DFT results

At the r2SCAN-D4//ωB97X-D3(BJ) level, the gas-phase ion-pair formation e⁻ + Hdmap → (CH3)2NCH2CHCH3⁺ (rearranged) + OH⁻ + e⁻ (parent molecule: 1-dimethylamino-2-propanol) (remark: not checked against measurements) shows a 0 K thermochemical threshold energy of 7.16 eV.

According to r2SCAN+rVV10 + transition-state theory with a kT/h prefactor, an O vacancy near the interface of SiO₂ on the ±c polar faces of 4H-SiC (5.2 Å into the amorphous SiO2 from interface 1, the Si face, (0001), of 4H-SiC against SiO2, total charge 0, reaction: Si-Si + HF → Si-F + H-Si) (remark: one path at one site in one model; not checked against measurements) has a lg(k_f/s⁻¹), ZPE-corrected, at 125 °C of -3.8, a lg(k_f/s⁻¹), ZPE-corrected, at 400 °C of 3.3, a log10(k_reverse [s⁻¹]) at 125 °C, incl. ZPE of -33.3 and a log10(k_reverse [s⁻¹]) at 400 °C, incl. ZPE of -14.2.